Computed values

r²SCAN run on Ga5Ge2 in Pnma, no. 62 finished: computed direct gap E_g^dir = 0.42 eV
r2SCAN+rVV10 run on AgGa4P3Se2 in Cmc21, no. 36 finished: computed direct gap E_g^dir = 1.16 eV
HSE06 run on BiUO4 in R-3m finished: computed direct gap E_g^dir = 2.91 eV, crystallographic density D_x = 10.52 g cm⁻³
HSE06 run on CuMgNi2O4 in I4/mcm, no. 140 finished: computed direct gap E_g^dir = 2.87 eV, crystallographic density D_x = 6.04 g cm⁻³, signed distance to the hull of all other phases (positive above) = 32 meV/atom
HSE06 run on MgAlNbWN4 in Pmma finished: computed direct gap E_g^dir = 2.16 eV
r2SCAN+rVV10 run on CuInO(AsO4) in P21/c, no. 14 finished: computed direct gap E_g^dir = 1.12 eV
HSE06 run on TiGeNOF9 in P212121, no. 19 finished: computed direct gap E_g^dir = 5.35 eV
HSE06 run on KSrTaTcO6 in Cmmm, no. 65 finished: computed direct gap E_g^dir = 3.01 eV
HSE06 run on BaV2O2F8 in P-1, no. 2 finished: computed direct gap E_g^dir = 5.61 eV, crystallographic density D_x = 2.56 g cm⁻³, signed distance to the hull of all other phases (positive above) = 5 meV/atom
r²SCAN run on InRuO3 in R32, no. 155 finished: computed direct gap E_g^dir = 0.33 eV
HSE06 run on Y3ScO6 in R3, no. 146 finished: computed direct gap E_g^dir = 6.26 eV, bandgap calculated with spin–orbit coupling (SOC) = 6.20 eV
r²SCAN run on Cs2PtAs2 in Cmcm finished: computed direct gap E_g^dir = 1.11 eV